Simulation summary

[r2SCAN, against HSE06's band edges] La₃GaO₆ (space group Cmc2₁), Cl interstitial: defect's donor level, below the conduction-band bottom = 3.59 eV, defect's acceptor level, above the valence-band top = 1.90 eV, defect's deepest level, from the nearer band edge = 1.90 eV